DFT results

At the PBE level, MnCoNi2 (Pmmm) (-4.5% uniaxial strain along [001]) shows a calculated band gap of 0.00 eV.
At the PBE level, GdIr4Sc (F-43m) shows a calculated band gap of 0.00 eV.
At the GLLB-SC level, BaS3Sr2 (P-3m1) shows a calculated band gap of 4.52 eV.
According to HSE06, ZrSi4C5 (R3m) has a calculated band gap of 1.30 eV.
According to rSCAN, Cd4SSe3 (Pm-3m) (-1% biaxial strain in the (001) plane) has a calculated band gap of 0.00 eV.
According to PBE, Al2AsGa2N3 (R3m) has a calculated band gap of 0.00 eV.
According to AM05, MnFeNi2 (C2/m) (+2% uniaxial strain along [100]) (remark: not the ground state) has a calculated band gap of 0.00 eV.
At the LDA level, GeO2Sn (Cmc21) shows a calculated band gap of 1.27 eV.